Computed values

| Compound | Symmetry | Functional | Energy relative to the Pmma order [meV/atom] |
|---|---|---|---|
| PbSnO2 | P21/m, #11 | PBE+D3(BJ) | -4.632 |
| zinc-blende Si0.5Ge0.5 | - | Tersoff (force field) | 1.650 |